1. AuCuLa (space group #187): r²SCAN reflectance (450 nm) 44 %, reflectance (550 nm) 49 %, reflectance (633 nm) 73 %, reflectance (650 nm) 75 %
2. Y8Si3Te3Se (space group R-3m): r²SCAN+rVV10 electrons per atom (filled shells, Y 4d) 2.0, band centre from the Fermi level (filled shells, Y 4d) -2.59 eV, electrons per atom (filled shells, Si 3p) 3.3, band centre from the Fermi level (filled shells, Si 3p) -1.83 eV, electrons per atom (filled shells, Te 5s) 1.6, band centre from the Fermi level (filled shells, Te 5s) -12.25 eV
3. AcGaO6Ru (space group #163): r²SCAN field gradient Vzz (Ga) 5.37 ×10²¹ V/m², field gradient's asymmetry (Ga) 0.05, quadrupole coupling size (Ga) 22.2 MHz, highest NQR line (Ga) 11.1 MHz, field gradient Vzz (Ac) 17.9 ×10²¹ V/m², field gradient's asymmetry (Ac) 0.60
4. B5O10Rb3Zn (space group #14): r²SCAN mean Bader basin volume (Rb) 26.7 Å³, mean Bader basin volume (Zn) 10.9 Å³, mean Bader basin volume (B) 1.6 Å³, mean Bader basin volume (O) 17.3 Å³
5. Ag5Pt2 (space group #12): r²SCAN interband ε2 (3 eV) 10, interband ε2 (5 eV) 4.4
6. As4Hf2Ni2Pd2V (space group #6): r²SCAN formation energy -0.71 eV/atom
7. Pd5Sb2Sr2 (space group #123): r²SCAN mean Bader charge (Sr) 1.41 e, mean Bader charge (Pd) -0.57 e, mean Bader charge (Sb) 0.02 e
8. In5Ir3Sr2 (space group #36): r²SCAN mean Bader charge (Sr) 1.34 e, mean Bader charge (Ir) -1.47 e, mean Bader charge (In) 0.35 e